Calculated properties

Within HSE, Ta2Au2C (space group R-3m) is found to have a lowest optical phonon frequency at Γ (imaginary shown as negative) of 60.03 cm-1.